DFT results

1. F₆InIr (R3̄): HSE (remark: doubtful) hole conductivity effective mass (directional harmonic mean) 6.199 mₑ
2. L12 GeNi₃ (Pm3̄m): r²SCAN density of electronic states g(E) within roughly 0.4 eV on either side of the Fermi level 0.642 states/eV per atom
3. Fe₂Ir₇MnNi₂ (Cmm2): PET-OMat-S (machine-learned potential) enthalpy of formation -0.05 eV atom⁻¹
4. YOBr (yttrium oxide bromide) (P4/nmm), on the lattice of SbOBr: r2SCAN+D3(BJ) CBM effective mass 0.65 mₑ
5. Cd₆S₂Se₃Te (Pm), +0.8% uniaxial strain along [001]: GLLB-SC CBM effective mass 0.11 mₑ
6. AuIn₄LiSr₂ (Amm2): HSEsol+SOC density of electronic states g(E) within roughly 0.2 eV on either side of the Fermi level 0.323 states/eV per atom
7. Ba₂CaSSe₃Sr (C2/m), C2/m order with 50% unlike pairs: GGA-PBEsol volume 30.4 A^3/atom
8. Ti2IrAl5 (C2/m): TM calculated energy band gap 0.00 eV